First-principles data

We ran r2SCAN+rVV10 on KTlBr₄ [No. 88] and found that its density is 4.49 g/cm3, its E_hull (compound itself excluded from the hull) is -16 meV atom⁻¹ and its E_coh is 2.60 eV atom⁻¹.